Formula & Space group & Case & Method & Remark & Result \\
\hline
NbN & P-6m2 & dissolved Zn, rich limits set by the pure elements or spontaneous vacancies, ignoring other compounds & optB86b-vdW on r2SCAN geometries & the same calculation in r2SCAN missed its lab check & equilibrium activation energy of diffusion by Nb vacancies, from its most stable site (Nb-rich) 5.65 eV; equilibrium activation energy of diffusion by N vacancies, from its most stable site (Nb-rich) 5.98 eV; equilibrium activation energy of diffusion by Nb vacancies, from its most stable site (N-rich) 2.98 eV; equilibrium activation energy of diffusion by N vacancies, from its most stable site (N-rich) 13.99 eV \\
N3 Nb4 & I4/mmm & Cr impurity, rich limits set by the pure elements or spontaneous vacancies, ignoring other compounds & RPBE on r2SCAN geometries & the same calculation in r2SCAN missed its lab check & equilibrium activation energy of diffusion by Nb vacancies, from its most stable site (Nb-rich) 4.42 eV; equilibrium activation energy of diffusion by Nb vacancies, from its most stable site (N-rich) 3.04 eV \\